{"formula": "low-cristobalite SiO2 (101) facet terminated by single silanols at 4.9/nm²", "case": "Ga atom (in C4H10GaO3; bonded to O and C, and to 2 O of the surface) of the adsorbed product of the step O-GaEt2* + O3 → O-GaEt(OOOEt)* (earlier: GaEt3 binds at O-H and loses Et as C2H6), surface coverage 0.61 nm⁻²", "xc": "HSE06 ΔSCF on r²SCAN+rVV10 geometries", "remark": "not checked against measurements; the product may have lower forms", "ΔEB(Ga 2p3/2) referenced to Ga bonded to 3 C in gas-phase Ga(C2H5)3 [eV]": 0.70}
{"formula": "silyl-transfer reaction CuI + SiHCl3 → Cu(SiCl3) + HI in the gas phase", "xc": "CCSD(T)//ωB97X-D3(BJ)", "remark": "not checked against measurements; the saddle lies below the separated products; its basis overbinds saddles with such heavy atoms, so the barrier is probably too low", "Δ‡H at 298 K (singlet PES, referenced to separated reactants) [kJ mol⁻¹]": 61.5}
{"formula": "2H-AlN", "case": "nearest-neighbor Hf_{Al}–Ti_{Al} pair, charge -1, spin 3/2, about C1 symmetry, nucleus: Al with 4 N at 1.82 to 1.91 Å, 3.18 Å from the atom with the most spin", "xc": "DD-PBE0 on HSE06 geometries", "remark": "the ground state is unsure", "e²qQ/h of ²⁷Al [MHz]": -4.58, "spin density integrated over the atom's Voronoi cell [electrons]": 0.013}
{"formula": "non-crystalline In–Ga–Zn oxide with [In]:[Ga]:[Zn] = 1:3:6", "case": "Zn atom (bonded to 4 O; 3.82 Å from the defect) at interstitial H (charge -1; as a hydroxyl; nearest metals Ga at 2.3 Å, Zn at 2.3 Å, Zn at 2.6 Å, Zn at 2.7 Å and Zn at 2.8 Å)", "xc": "HSE06 on r²SCAN geometries", "remark": "such values missed their lab check; a learned potential made the glass; metals trap two of the electrons, and in HSE06 such forms are almost never as stable as charge +1", "C_Q (e²qQ/h) of ⁶⁷Zn [MHz]": -19.6}
{"formula": "otherwise clean GaP(110)", "case": "reaction AsH3(g) + CH3* → AsH2* + CH4(g) (exchange with a surface group; the molecule's H atom bonds to the surface group's C atom, and the rest of the molecule stays on the surface) at a surface Ga atom, a neighbouring P bears H, 1.25 nm² cell", "xc": "r²SCAN+rVV10", "remark": "charges from the smooth valence density", "Bader partial charge q of the Ga reaction center in the transition state [e]": 0.98, "Bader partial charge q of the C reaction center in the transition state [e]": -0.52, "Bader partial charge q of the As reaction center in the transition state [e]": 0.30, "Bader partial charge q of the H reaction center in the transition state [e]": 0.18}
{"formula": "2H-MoS2", "sg": "P63/mmc", "case": "H_{i} defect, spin magnetic moments of 1 and 0 μB in charge states 0 and -1, respectively", "xc": "DFT (r2SCAN)", "remark": "such values missed their lab check", "structural relaxation energy of the q = 0 state from the atomic positions of the q = -1 state [eV]": 0.08, "SHR in charge state 0, from the geometry of charge state -1": 3.5, "energy of the effective phonon mode at charge 0, 1D configuration coordinate for the 0/-1 transition [meV]": 22, "structural relaxation energy of the q = -1 state from the atomic positions of the q = 0 state [eV]": 0.09, "SHR in charge state -1, from the geometry of charge state 0": 3.5, "energy of the effective phonon mode at charge -1, 1D configuration coordinate for the 0/-1 transition [meV]": 26}
{"formula": "TiAlN2", "sg": "I41/amd", "case": "Ir_{Ti} defect, chemically ordered alloy", "xc": "DFT (r2SCAN)", "remark": "not checked against measurements", "defect formation energy of dissolved Ir, chemical potentials fixed by bulk Ir and bulk Ti [eV]": 5.76}
{"formula": "(2×1)-reconstructed Si(100) surface with each dimer capped by one NH2 and one H and all NH2 on the same side of the row", "case": "band of the bend of SiH bonded to three Si (4 modes per cell) at the reacting site before the step N-H* + MoO2Cl2 → N-MoO2Cl* + HCl, 1.2 nm² surface cell", "xc": "DFT-PBEsol", "remark": "not checked against measurements", "integrated IR absorption intensity per cell, polarised along the surface normal [km/mol]": 0.4}
{"formula": "reaction Ni(EtCp)* → Ni(cyclo[C(CHCH3)CHCHCHCH])* + H* on Al-terminated NiAl(100)", "xc": "optB88-vdW//rev-vdW-DF2", "remark": "the same calculation in rev-vdW-DF2 missed its lab check", "ETS − EIS, with the adsorbed reactant as initial state [eV]": 0.71}
{"formula": "AlH3(N(CH3)3) adsorbed on Mo(110) precovered with 3.6 N(CH3)2 per nm²", "case": "1.12 nm² cell", "xc": "r²SCAN+rVV10//rev-vdW-DF2", "remark": "the same calculation in rev-vdW-DF2 missed its lab check on clean surfaces; the layer rearranges into a higher form than its reference, and a lower one may exist; it may split as it lands; an adsorbed state may be short-lived", "ΔE_ads relative to the clean surface (positive = weaker adsorption) [eV]": 1.29}
{"formula": "initially clean a-Al2O3 with substitutional S_O at an areal density of 9.9 nm⁻²", "case": "reaction O(surface) + H2S(g) → S(surface) + H2O(g), 1.11 nm² supercell", "xc": "RPBE//r²SCAN+rVV10", "remark": "not checked against measurements; a rebuilt layer, which a real surface needn't reach; one patch of a glass that a learned potential made; the slab may be too thin", "mean energy change of the reaction on going from zero to this coverage [eV]": 0.58, "mean differential reaction energy over the coverage step from 7.2 per nm² to this coverage [eV]": 0.60}
{"formula": "one Au adatom at the triangular-microfaceted B step of the Ir(111) surface", "xc": "DFT-PBEsol", "remark": "the same calculation in r2SCAN+rVV10 missed its lab check on barriers", "upper-terrace diffusion barrier (hopping) [eV]": 0.177, "activation energy for adatom hopping along the foot of the step [eV]": 0.547, "barrier for adatom descent by rolling over the step edge, from the upper-edge site [eV]": 0.269, "step-edge (Ehrlich–Schwoebel) barrier for interlayer hopping, descent saddle minus terrace saddle [eV]": -0.070}
{"formula": "InGaZnO4 (R3m) with Mn on 11.1% of the In sites (1.4×10²¹ cm⁻³)", "case": "crystal with Ga and Zn in separate layers, periodic array of neutral dopants, at the undoped r2SCAN lattice, no spin-orbit coupling", "xc": "TASK on r²SCAN geometries", "remark": "not checked against measurements", "theoretical average energy of the second-lowest in-gap majority-spin Mn d state, referenced to the valence band maximum [eV]": 1.79, "theoretical bottom of the second-lowest majority-spin Mn d level in the gap (above the valence band edge) [eV]": 1.78, "theoretical top of the second-lowest majority-spin Mn d level in the gap (above the valence band edge) [eV]": 1.82, "occupation of the second-lowest majority-spin Mn d level in the band gap [%]": 0.0, "share on Mn of the second-lowest majority-spin Mn d level in the gap [%]": 57}
{"formula": "Zn4SeS3", "sg": "P-43m", "case": "Mo_{i} defect, chemically ordered alloy", "xc": "DD-RSH-CAM", "distance between Mo and its nearest neighbor S in the +3 charge state [angstrom]": 2.56, "distance between Mo and its nearest neighbor S in the +2 charge state [angstrom]": 2.60, "distance between Mo and its nearest neighbor S in the +1 charge state [angstrom]": 2.61, "distance between Mo and its nearest neighbor Zn in the 0 charge state [angstrom]": 2.58, "distance between Mo and its nearest neighbor S in the -1 charge state [angstrom]": 2.42}
{"formula": "metal-insulator-metal stack (amorphous HfO2, W(110) electrodes, O excess of 6.2 atoms/nm²)", "case": "O atom (bonded to 3 W at 2.06 to 2.35 Å and 1 Hf at 2.06 Å; 2.6 Å from the defect's centre; 1.4 Å outside the electrode's outer plane) at interstitial O (1.3 Å outside the electrode's outer plane) in a stack", "xc": "LAK ΔSCF on r²SCAN geometries", "remark": "atoms' shifts narrowly missed their lab check; one small model of the interface; the stack has a lower, rebuilt form; includes a wider rearrangement of the stack; the shift's zero is unsure by a few tenths of an eV", "O 1s binding energy minus its average over sites 3 to 5.5 Å from the metal in amorphous HfO2 without the defect [eV]": 0.02}
{"formula": "amorphous Ga-Zn-O with Ga:Zn = 1:1", "case": "O atom (bonded to 2 Ga and 1 Zn; 3.59 Å from the defect) at interstitial H (charge +1; as a hydroxyl; nearest metals Ga at 2.4 Å, Ga at 2.5 Å, Ga at 2.6 Å, Zn at 2.9 Å and Zn at 3.1 Å)", "xc": "LAK on r²SCAN geometries", "remark": "such values missed their lab check; a learned potential made the glass; includes a lasting rearrangement of the glass", "NQCC C_Q for ¹⁷O [MHz]": 4.91}